Calculated properties

| Formula | Symmetry | Case | Method | Remark | Result |
|---|---|---|---|---|---|
| ordered Mg0.75Cd0.25Te | P-43m, no. 215 | Ti(Cd), ordered compound, μi set to the pure elements | r2SCAN+rVV10 with HSE06 band edges | not checked against measurements | formation energy (EF = Eg/2) 0.34 eV; lowest-formation-energy charge state at midgap 0.00 e |
| 2H-molybdenum ditelluride | P6_3/mmc, no. 194 | H(i), μi = μi(pure element) for every species | r2SCAN+rVV10 with HSE06 band edges | not checked against measurements | formation energy (EF = Eg/2) 0.31 eV; lowest-formation-energy charge state at midgap 1 e |
| ordered Mg0.125Zn0.875Se | F-43m, no. 216 | In(Mg), ordered compound, μi set to the pure elements | HSE06 hybrid DFT | not checked against measurements | formation energy (EF = Eg/2) 1.44 eV; lowest-formation-energy charge state at midgap 1 e; formation energy in the +1 charge state with the Fermi level at the valence band maximum 0.19 eV |
| ordered GeSe0.75S0.25 | P-1, no. 2 | Ir(Ge), ordered alloy, Wyckoff site 2i with 1 S and 2 Se neighbors at an average distance of 2.53 Å, chemical potentials of the pure elements | HSE06 hybrid DFT | a hybrid suits this metal reservoir poorly; not checked against measurements | formation energy (EF = Eg/2) 0.68 eV; lowest-formation-energy charge state at midgap 0.00 e; formation energy in the +1 charge state with the Fermi level at the valence band maximum 0.00 eV; formation energy in the 0 charge state with the Fermi level at the valence band maximum 0.68 eV; formation energy in the -1 charge state with the Fermi level at the valence band maximum 1.47 eV; formation energy in the -2 charge state with the Fermi level at the valence band maximum 2.64 eV |
| ordered Ga0.5Al0.5Sb | P-4m2, no. 115 | Ta(Al), ordered compound, μi set to the pure elements | HSE06 hybrid DFT | a hybrid suits this metal reservoir poorly; not checked against measurements | formation energy (EF = Eg/2) 2.90 eV; lowest-formation-energy charge state at midgap 0.00 e; formation energy in the +1 charge state with the Fermi level at the valence band maximum 2.69 eV; formation energy in the 0 charge state with the Fermi level at the valence band maximum 2.90 eV |
| Ga3AlP4 | P-43m | Li on Ga's site, an ordered alloy, with the pure elements as reservoirs | r2SCAN with HSE06 band edges | not checked against measurements | formation energy (EF = Eg/2) 1.19 eV; lowest-formation-energy charge state at midgap -2 e |